Computed values

ωB97M-V//ωB97X-D3(BJ) run on gas-phase dissociation GaEt2Cl⁻ → GaEt2⁻ + Cl (remark: not checked against measurements) finished: dissociation energy at 0 K = 4.15 eV
ωB97M-V//ωB97X-D3(BJ) run on gas-phase dissociation InEt(hmds)⁺ → InEt + hmds⁺ (rearranged), hmds: bis(trimethylsilyl)amido (remark: not checked against measurements) finished: dissociation energy at 0 K = 2.08 eV
ωB97M-V//ωB97X-D3(BJ) run on gas-phase dissociation SiMe(NC4H8)⁺ → Si(NC4H8)⁺ + CH3, ligand: pyrrolidino (remark: not checked against measurements) finished: dissociation energy at 0 K = 1.78 eV
ωB97M-V//ωB97X-D3(BJ) run on gas-phase dissociation P(OH)3⁻ (in loosely held pieces) → P(OH)2⁻ (as loosely held pieces) + OH (remark: not checked against measurements; a ground state's spin is unsure) finished: dissociation energy at 0 K = 4.04 eV